| Formula | Case | Theory | Remark | ¹⁷O quadrupole coupling constant [MHz] | Atomic spin population (Voronoi partitioning) [electrons] |
|---|---|---|---|---|---|
| baddeleyite-type hafnium oxide | nitrogen–tin defect pair (N_O–Sn_Hf), charge 0, spin 1/2, on the O site with 3 Hf at a mean 2.08 Å, about C1 symmetry, nucleus: O with 4 Hf at 2.13 to 2.25 Å, 2.98 Å from the atom with the most spin | r²SCAN on HSE06 geometries | this charge is never the stable one | -0.70 | 0.014 |